First-principles data

GdPd2O4 in I41/a, (101) surface | DFT-r2SCAN | surface formation energy 1.50 J/m^2